{"formula": "La4Ni2Zn2BC", "sg": "No. 139", "xc": "TM", "formation energy from the elements [eV per atom]": -0.15}
{"formula": "InSb3N2As2", "sg": "P3m1", "xc": "r²SCAN-L", "formation energy from the elements [eV per atom]": 0.36}
{"formula": "Mo2Ru3Al", "sg": "No. 65", "xc": "GGA-PBEsol", "formation energy from the elements [eV per atom]": -0.14}
{"formula": "MgZnS2", "sg": "No. 115", "xc": "RPA@r²SCAN", "formation energy from the elements [eV per atom]": -1.42}